DFT results

According to SevenNet-0 (machine-learned potential), Mg3CuO4 [P2/m] (remark: without LO-TO splitting) has a highest zone-center phonon frequency of 557 cm⁻¹. At the DFT-PBE level, Cs2PbGeBr6 [P4/mmm] shows a calculated smallest direct gap of 1.090 eV. According to PET-OMAD-S (machine-learned potential), CsSnBrI<sub>2</sub> perovskite [P4/mmm] (+0.75% biaxial strain in the (001) plane) has a volume of 43.8 Å³ per atom. According to WC, γ-TiCu has a density of states within about 0.2 eV of the Fermi level of 0.609 states/eV per atom.